Calculated properties

DFT (r2SCAN) gives orthorhombic YMnSe3 (space group #62) a single-crystal elastic constant C11 of 81.7 GPa, a single-crystal elastic constant C12 of 51.5 GPa, a single-crystal elastic constant C13 of 65.7 GPa, a single-crystal elastic constant C22 of 120 GPa, a single-crystal elastic constant C23 of 53.2 GPa and a single-crystal elastic constant C33 of 130 GPa. DFT (r2SCAN) gives tetragonal KH4F5 (space group #88) a single-crystal elastic constant C16 of 0.2 GPa. DFT (r2SCAN) gives orthorhombic EuAuGe (space group #44) a single-crystal elastic constant C44 of 41.1 GPa, a single-crystal elastic constant C55 of 52.1 GPa and a single-crystal elastic constant C66 of 36.4 GPa. r2SCAN+rVV10 predicts that C3H10Cu2N14 (space group P-1) has a single-crystal elastic constant C44 of 7.5 GPa, a single-crystal elastic constant C55 of 7.0 GPa, a single-crystal elastic constant C66 of 7.0 GPa, a single-crystal elastic constant C14 of -0.5 GPa, a single-crystal elastic constant C15 of -2.0 GPa and a single-crystal elastic constant C16 of -0.4 GPa. DFT (r2SCAN) predicts that Mn7P4 (space group P-6m2) has a single-crystal elastic constant C11 of 251 GPa, a single-crystal elastic constant C12 of 71.8 GPa, a single-crystal elastic constant C13 of 70.9 GPa, a single-crystal elastic constant C33 of 190 GPa and a single-crystal elastic constant C44 of 76.4 GPa. DFT (r2SCAN) gives Ag3PO4 (space group R3c) a single-crystal elastic constant C11 of 105 GPa, a single-crystal elastic constant C12 of 81.9 GPa, a single-crystal elastic constant C13 of 71.4 GPa, a single-crystal elastic constant C33 of 88.0 GPa, a single-crystal elastic constant C44 of 15.4 GPa and a single-crystal elastic constant C14 of 5.3 GPa. DFT (r2SCAN) gives orthorhombic Zr6O2N (space group #58) a single-crystal elastic constant C11 of 308 GPa, a single-crystal elastic constant C12 of 97.0 GPa, a single-crystal elastic constant C13 of 94.3 GPa, a single-crystal elastic constant C22 of 321 GPa, a single-crystal elastic constant C23 of 88.9 GPa and a single-crystal elastic constant C33 of 323 GPa. DFT (r2SCAN) predicts that orthorhombic LaAu2In (space group #59) has a single-crystal elastic constant C11 of 125 GPa, a single-crystal elastic constant C12 of 73.3 GPa, a single-crystal elastic constant C13 of 74.4 GPa, a single-crystal elastic constant C22 of 106 GPa, a single-crystal elastic constant C23 of 58.8 GPa and a single-crystal elastic constant C33 of 78.0 GPa. r2SCAN+rVV10 gives InSb2Se4Br (space group C2/m) a single-crystal elastic constant C46 of 12.6 GPa. r2SCAN+rVV10 gives monoclinic Fe2VS3 (space group #11) a single-crystal elastic constant C46 of 22.2 GPa. DFT (r2SCAN) predicts that scheelite-type PrAsO4 has a single-crystal elastic constant C16 of -28.7 GPa. DFT (r2SCAN) gives cubic V6CrGa (space group #200) a single-crystal elastic constant C11 of 311 GPa, a single-crystal elastic constant C12 of 101 GPa and a single-crystal elastic constant C44 of 81.1 GPa.